CuInLa4 in No. 123 | DFT (PBEsol) | volume: 28.6 Å³/atom
AuBaSn in No. 194, under biaxial strain of -0.75% in the (11-20) plane | HSE06 hybrid DFT (remark: without LO-TO splitting) | top optical phonon: 147 cm-1
Se3TeTiW in No. 156 | DFT-LDA | density of states within about 0.4 eV of the Fermi level: 0.435 states/eV per atom
Co2RuV in No. 123 | MACE-MPA-0 (machine-learned potential) (remark: without LO-TO splitting) | top optical phonon: 226 cm-1
BiCd2O6Sb in No. 148 | SevenNet-0 (machine-learned potential) | bulk modulus: 113 GPa
As2Mg6NP in No. 225 | SevenNet-l3i5 (machine-learned potential) | bulk modulus: 57 GPa
AgAuNa2Se2 in No. 187, at the lattice parameters of Na2AgAuTe2 | r²SCAN+SOC (remark: doubtful: the gap is so narrow that the bands may be crossed or inverted) | theoretical band gap: 0.12 eV
In2Al3N4As in R3m | HSE06 hybrid DFT | density of states within about 0.2 eV of the Fermi level: 0.085 states/eV per atom
AlHfPd2 in P4/mmm, on the lattice of MgHfPd2 | DFT (PBEsol) | resistivity times mean free path, ρλ (in the basal plane): 8.749 10⁻¹⁶ Ω m² | resistivity times mean free path, ρλ (along c): 8.927 10⁻¹⁶ Ω m²
BMn2 in No. 140, under biaxial strain of +2% in the (100) plane | HSE06 hybrid DFT | density of states within about 0.2 eV of the Fermi level: 0.502 states/eV per atom | energy relative to the unstrained cell: 13.14 meV/atom | mean in-plane stress, positive in tension: 12.27 GPa
Li2HfN2 in P-3m1 | r2SCAN meta-GGA | lattice constant a: 3.235 Å | lattice constant c: 5.421 Å | density: 7.447 g/cm³ | mean distance to the nearest neighbour: 2.096 Å; vs experiment: a = 3.253, c = 5.457 Å (hexagonal)
ordered Hf0.5Zr0.5O2 in No. 115 | r2SCAN meta-GGA | lowest optical phonon at the zone centre (negative if imaginary): 81.57 cm⁻¹ | lattice thermal conductivity along the c axis at 300 K: 3.111 W/(m K)
ordered ZnS0.5Se0.25Te0.25 in No. 115 | Stillinger-Weber (force field) | bulk modulus: 90 GPa
Sc5Y3N8 in P4mm | DFT-LDA (remark: doubtful: it includes the strain energy of another functional's geometry) | energy of formation: -2.24 eV/atom
CdSe in No. 154, at the lattice parameters of HgSe | r²SCAN+D3(BJ) | highest zone-centre vibration of the computed cell: 189.4 cm⁻¹
AlHfNiPd in No. 216 | HSE06 hybrid DFT | density of states within about 0.2 eV of the Fermi level: 0.504 states/eV per atom | mean Fermi velocity: 5.100 10⁵ m/s